a-Si-Al-La-O-N (cation ratio Si:Al:La = 54:24:22, N/(N+O) = 0.2)
functional: a learned potential
density: 3.637 g cm⁻³
atom density: 73.95 atoms/nm³
average coordination number of the cations: 4.756

amorphous La39Ta32Ti18Hf11 oxide
functional: r2SCAN+rVV10
remark: a learned potential made the glass
density: 6.865 g cm⁻³
Young's modulus E: 92.5 GPa
average coordination number of the cations: 6.43
mean bond length: 2.234 Å
per-atom formation energy: -3.49 eV per atom

amorphous Fe48Co29B23
functional: DFT (r2SCAN)
remark: a learned potential made the glass
density: 7.648 g cm⁻³
mean coordination number: 12.2
mean bond length: 2.433 Å
per-atom formation energy: -0.00614 eV per atom

a-LaHfOx (La:Hf = 64:36)
functional: r2SCAN+rVV10
remark: a learned potential made the glass
density: 7.231 g cm⁻³
Young's modulus E: 94.3 GPa
average coordination number of the cations: 6.45
mean bond length: 2.341 Å
per-atom formation energy: -3.74 eV per atom

amorphous Co63B25Fe7Hf5
functional: DFT (r2SCAN)
remark: a learned potential made the glass
density: 8.718 g cm⁻³
mean coordination number: 11.9
mean bond length: 2.414 Å
per-atom formation energy: -0.0574 eV per atom